Computed values

| Compound | Symmetry | Case | Theory | Bulk modulus K [GPa] |
|---|---|---|---|---|
| Al4ScY3O12 | No. 6 | - | MACE-MPA-0 (machine-learned potential) | 191 |
| SnCoBr6 | No. 148 | - | DFT (PBEsol) | 26 |
| Zn3MgSe4 | No. 215 | - | hybrid DFT (HSE06) | 58 |
| La2Pd4Al3Si | P-4m2 | - | SevenNet-0 (machine-learned potential) | 97 |
| CuNi2Al4Co | No. 99 | - | PET-OMat-S (machine-learned potential) | 148 |
| PtPbO4 | No. 10 | - | SevenNet-l3i5 (machine-learned potential) | 84 |
| Al3PdNi4 | No. 123 | - | PET-OMat-S (machine-learned potential) | 166 |
| Zn2CsI5 | No. 5 | - | GAM | 8 |
| SnCdTlKSe4 | No. 23 | - | DFT (PBEsol) | 26 |
| TlRh2Nb2Sb | No. 122 | - | hybrid DFT (HSE06) | 174 |
| Lu3O | No. 193 | fixed Sc3O cell | DFT (r2SCAN) | 126 |
| TlFeRuTa | No. 216 | - | DFT (r2SCAN) | 223 |